[r2SCAN] orthorhombic Yb8AlPt7Bi8 in No. 42, close pair: shortest distance between the two Al atoms = 4.781 Å
[r2SCAN] AlZn5SeTe5 in P1, close pair: shortest distance between the two Al atoms = 2.538 Å
[r2SCAN] monoclinic Ca2Sc2AlZn7 in No. 6, far pair: shortest distance between the two Al atoms = 5.350 Å